DFT results

Compound; Symmetry; Method; Bulk modulus B_0 [GPa]
LiAlO2 (lithium aluminum oxide); Fd-3m, cubic; r2SCAN meta-GGA; 170
SbTiZn; P4/nmm, tetragonal; r2SCAN meta-GGA; 88